Calculated properties

| formula | system | theory | remark | initial-state indium 1s core-electron binding energy minus its mean value in the film without defects [eV] | change in the atom's initial-state In 1s binding energy on introducing the defect [eV] |
|---|---|---|---|---|---|
| In-Ga-Zn oxide (amorphous, 3:1:2 metal atomic ratio) | In atom (bonded to 6 O; 3.75 Å from the defect) at interstitial H (charge -1; as H on metal; nearest metals Zn at 1.7 Å, In at 1.9 Å, In at 2.2 Å, In at 2.8 Å and In at 3.2 Å) | DFT (r2SCAN) | not checked against measurements; a learned potential made the glass; usually not the lowest form at this charge; without the cell's charged background, about 0.2 eV higher per unit of positive charge; with the core hole its sign may differ | 0.08 | 0.01 |
| amorphous In-Zn-O with In:Zn = 1:5 | In atom (with a share of the trapped electrons; neighbours O at 2.15, 2.22, 2.25 and 2.49 Å; nearest metal Zn at 2.61 Å; 2.44 Å from the defect) at an O vacancy holding one H (charge -1; as H on metal; the missing O was bonded to 2 In and 2 Zn; nearest metals Zn at 1.8 Å, In at 2.3 Å, In at 2.4 Å, Zn at 2.7 Å and Zn at 3.6 Å) | DFT (r2SCAN) | not checked against measurements; a learned potential made the glass; it may ionize in a larger cell; metals trap two of the electrons, and in HSE06 such forms are almost never as stable as charge +1; without the cell's charged background, about 0.2 eV higher per unit of positive charge; with the core hole its sign may differ | 0.12 | -0.08 |
| amorphous In-Ga-O with In:Ga = 2:1 | In atom (bonded to 6 O; 3.99 Å from the defect) at an O vacancy (charge 0; the missing O was bonded to 3 In and 1 Ga; nearest metals In at 2.0 Å, In at 2.1 Å, In at 2.1 Å, Ga at 2.3 Å and Ga at 4.0 Å) | DFT (r2SCAN) | not checked against measurements; a learned potential made the glass; it may ionize in a larger cell; with the core hole its sign may differ | -0.18 | 0.04 |
| amorphous In2O3 | In atom (bonded to 5 O; to 7 O without the defect; 2.32 Å from the defect) at an O vacancy (charge 0; the missing O was bonded to 4 In; nearest metals In at 2.0 Å, In at 2.1 Å, In at 2.3 Å, In at 2.8 Å and In at 3.4 Å) | DFT (r2SCAN) | not checked against measurements; a learned potential made the glass; the structure isn't a minimum in HSE06; it may ionize in a larger cell; with the core hole its sign may differ | 0.24 | 0.49 |
| In-Ga-Zn oxide (amorphous, 10:1:1 metal atomic ratio) | In atom (bonded to 5 O; 2.92 Å from the defect) at interstitial H (charge -1; as H on metal; nearest metals In at 1.8 Å, In at 2.6 Å, In at 2.9 Å, In at 3.0 Å and In at 3.1 Å) | DFT (r2SCAN) | not checked against measurements; a learned potential made the glass; the structure isn't a minimum in HSE06; usually not the lowest form at this charge; without the cell's charged background, about 0.2 eV higher per unit of positive charge; with the core hole its sign may differ | 0.36 | 0.37 |
| In-Ga-Zn oxide (amorphous, 2:1:3 metal atomic ratio) | In atom (bonded to 6 O; 2.72 Å from the defect) at an O vacancy (charge +2; the missing O was bonded to 2 In and 2 Zn; nearest metals Zn at 1.8 Å, In at 2.6 Å, Zn at 2.6 Å, In at 2.7 Å and In at 3.4 Å) | DFT (r2SCAN) | not checked against measurements; a learned potential made the glass; includes a lasting rearrangement of the glass; without the cell's charged background, about 0.2 eV higher per unit of positive charge; with the core hole its sign may differ | 0.06 | 0.17 |
| In-Ga-Zn oxide (amorphous, 3:2:1 metal atomic ratio) | In atom (bonded to 4 O and 1 H; to 6 O without the defect; 1.94 Å from the defect) at an O vacancy holding two H (charge +2; as one H on metal and a hydroxyl; the missing O was bonded to 2 In and 1 Ga; nearest metals In at 2.0 Å, In at 2.1 Å, Ga at 2.8 Å, Ga at 3.0 Å and Ga at 3.4 Å) | DFT (r2SCAN) | not checked against measurements; a learned potential made the glass; without the cell's charged background, about 0.2 eV higher per unit of positive charge; with the core hole its sign may differ | 0.71 | 0.62 |
| In-Ga-Zn oxide (amorphous, 2:3:1 metal atomic ratio) | In atom (bonded to 5 O; 3.64 Å from the defect) at an O vacancy holding one H (charge -1; as H on metal; the missing O was bonded to 2 In and 2 Ga; nearest metals Ga at 1.8 Å, In at 2.4 Å, Ga at 2.5 Å, In at 3.1 Å and In at 3.3 Å) | DFT (r2SCAN) | not checked against measurements; a learned potential made the glass; it may ionize in a larger cell; metals trap two of the electrons, and in HSE06 such forms are almost never as stable as charge +1; without the cell's charged background, about 0.2 eV higher per unit of positive charge; with the core hole its sign may differ | 0.25 | 0.06 |
| amorphous In-Zn-O with In:Zn = 2:1 | In atom (neighbours O at 2.01, 2.10, 2.11 and 2.13 Å; nearest metal In at 3.19 Å; 2.47 Å from the defect) at an O vacancy (charge +2; the missing O was bonded to 4 In; nearest metals In at 2.3 Å, In at 2.4 Å, In at 2.5 Å, In at 2.8 Å and Zn at 3.4 Å) | DFT (r2SCAN) | not checked against measurements; a learned potential made the glass; without the cell's charged background, about 0.2 eV higher per unit of positive charge; with the core hole its sign may differ | 0.66 | 0.64 |
| In-Ga-Zn oxide (amorphous, 2:1:2 metal atomic ratio) | In atom (bonded to 6 O; to 7 O without the defect; 3.52 Å from the defect) at interstitial H (charge -1; as H on metal; nearest metals Zn at 1.7 Å, Zn at 1.7 Å, In at 3.2 Å, In at 3.2 Å and Zn at 3.5 Å) | DFT (r2SCAN) | not checked against measurements; a learned potential made the glass; usually not the lowest form at this charge; without the cell's charged background, about 0.2 eV higher per unit of positive charge; with the core hole its sign may differ | 0.05 | 0.11 |
| amorphous In-Zn-O with In:Zn = 1:3 | In atom (bonded to 5 O; 3.27 Å from the defect) at an O vacancy (charge +2; the missing O was bonded to 1 In and 3 Zn; nearest metals Zn at 2.1 Å, Zn at 2.1 Å, In at 2.5 Å, Zn at 2.8 Å and In at 3.3 Å) | DFT (r2SCAN) | not checked against measurements; a learned potential made the glass; without the cell's charged background, about 0.2 eV higher per unit of positive charge; with the core hole its sign may differ | 0.08 | -0.01 |
| amorphous In-Ga oxide (In:Ga = 1:1) | In atom (bonded to 7 O; to 6 O without the defect; 3.84 Å from the defect) at an O vacancy (charge +2; the missing O was bonded to 3 In and 1 Ga; nearest metals In at 2.0 Å, In at 2.1 Å, Ga at 2.3 Å, In at 2.5 Å and Ga at 3.3 Å) | DFT (r2SCAN) | not checked against measurements; a learned potential made the glass; without the cell's charged background, about 0.2 eV higher per unit of positive charge; with the core hole its sign may differ | -0.09 | 0.09 |
| amorphous In-Ga-O with In:Ga = 1:5 | In atom (bonded to 5 O; to 6 O without the defect; 2.41 Å from the defect) at an O vacancy (charge 0; the missing O was bonded to 1 In and 2 Ga; nearest metals Ga at 1.3 Å, Ga at 1.8 Å, In at 2.4 Å, Ga at 3.3 Å and Ga at 3.6 Å) | DFT (r2SCAN) | not checked against measurements; a learned potential made the glass; with the core hole its sign may differ | 0.01 | 0.15 |
| amorphous In-Ga-O with In:Ga = 3:1 | In atom (bonded to 6 O; 2.41 Å from the defect) at interstitial H (charge +1; as a hydroxyl; nearest metals In at 2.4 Å, In at 2.6 Å, In at 2.6 Å, In at 2.8 Å and In at 2.9 Å) | DFT (r2SCAN) | not checked against measurements; a learned potential made the glass; without the cell's charged background, about 0.2 eV higher per unit of positive charge; with the core hole its sign may differ | 0.64 | 0.18 |
| amorphous In-Ga-O with In:Ga = 1:2 | In atom (neighbours O at 2.04, 2.12, 2.15 and 2.30 Å; H at 1.81 Å; nearest metal Ga at 3.25 Å; 1.81 Å from the defect) at interstitial H (charge -1; as H on metal; nearest metals In at 1.8 Å, In at 1.9 Å, Ga at 2.6 Å, Ga at 3.0 Å and Ga at 3.1 Å) | DFT (r2SCAN) | not checked against measurements; a learned potential made the glass; usually not the lowest form at this charge; includes a lasting rearrangement of the glass; without the cell's charged background, about 0.2 eV higher per unit of positive charge; with the core hole its sign may differ | 0.26 | 0.02 |
| amorphous In-Ga-Zn oxide (In:Ga:Zn = 1:3:6) | In atom (bonded to 5 O; to 6 O without the defect; 2.67 Å from the defect) at an O vacancy (charge +2; the missing O was bonded to 3 In and 1 Zn; nearest metals Zn at 2.4 Å, In at 2.4 Å, In at 2.5 Å, In at 2.7 Å and In at 2.9 Å) | DFT (r2SCAN) | not checked against measurements; a learned potential made the glass; includes a lasting rearrangement of the glass; without the cell's charged background, about 0.2 eV higher per unit of positive charge; with the core hole its sign may differ | -0.20 | -0.22 |